Simulation summary

HfSiO4 in I41/amd, La on Hf's site next to P on Si's site, in its lowest form at each charge by HSEsol (remark: the supercell may bias an open shell's anisotropy; not checked against measurements) -> dΔE_f/dε for (001) in-plane biaxial strain (positive in tension), q = +1, ε_F = 0 at the VBM -309 meV/%, lowest slope of formation energy vs. tensile strain among defect orientations, uniaxial stress along [100], charge +1, Fermi level at the valence band maximum -170 meV/%, max. dE_f/dε over orientations (uniaxial stress ∥ [100], tensile ε > 0, q = +1, E_F = E_VBM) -122 meV/%
bixbyite scandium oxide, N_O–N_O, lowest formation energy configuration for each q by DFT-HSE06 (remark: the supercell may bias an open shell's anisotropy; not checked against measurements) -> lowest (most negative or least positive) strain derivative of the formation energy among defect orientations, (001) biaxial tension, charge state +3, Fermi level at the valence band maximum -205 meV/%, largest (most positive) strain derivative of the formation energy among defect orientations, (001) biaxial tension, charge state +3, Fermi level at the valence band maximum -80 meV/%, lowest slope of formation energy vs. tensile strain among defect orientations, uniaxial stress along [110], charge +3, Fermi level at the valence band maximum -83 meV/%, max. dE_f/dε over orientations (uniaxial stress ∥ [110], tensile ε > 0, q = +3, E_F = E_VBM) 12 meV/%